Calculated properties

Formula & Space group & System & Theory & Remark & Substitutional energy [eV] \\
\hline
ordered Sn$_{0.4}$Ge$_{0.6}$ & #12 & Si$_\text{Ge}$ (site 2 of 3), 1 in 18 & HSE & doubtful: it includes the strain energy of another functional's geometry & 0.21 \\
WGe$_{2}$ & #139 & Mg$_\text{Ge}$, 1 in 18 & SevenNet-l3i5 (machine-learned potential) & - & -0.28 \\
Hg$_{2}$GeSiAs$_{4}$ & #82 & Au$_\text{Hg}$ (site 1 of 2), 1 in 8 & LDA & doubtful: it includes the strain energy of another functional's geometry & 0.86 \\
La$_{2}$FeIn$_{8}$ & #123 & Ni$_\text{Fe}$, 1 in 4 & HSE & not the ground state & -1.22 \\
Ti2Zn5Sn & Pbam & Zr substituting for Ti, 1 in 8 & r²SCAN & - & -0.32 \\
BaRhF$_{6}$ & #166 & O$_\text{F}$, 1 in 18 & SevenNet-l3i5 (machine-learned potential) & - & 2.05 \\
TiPtSe4 & - & Nb substituting for Ti in a sheet, 1 in 6 & vdW-DF-cx & doubtful: it includes the strain energy of another functional's geometry & 1.33 \\
Ba$_{4}$N$_{2}$FBr & #166 & C$_\text{N}$, 1 in 8 & GGA-PBEsol & - & 3.81 \\
rutile TiO$_{2}$ & - & Lu$_\text{Ti}$, 1 in 8 & r²SCAN & - & 1.68 \\
CuPN$_{2}$ & #122 & Be$_\text{Cu}$, 1 in 8 & LDA & doubtful: it includes the strain energy of another functional's geometry & 0.23 \\
rhombohedral BaBiO$_{3}$ & - & Ga$_\text{Bi}$ (site 1 of 2), 1 in 6 & r2SCAN+D3(BJ) & - & -1.46 \\
WMo$_{3}$Se$_{3}$Te$_{5}$ & #1 & Sb$_\text{Te}$ (site 2 of 5), 1 in 10 & PET-OMat-S (machine-learned potential) & doubtful: it includes the strain energy of another functional's geometry & 0.83 \\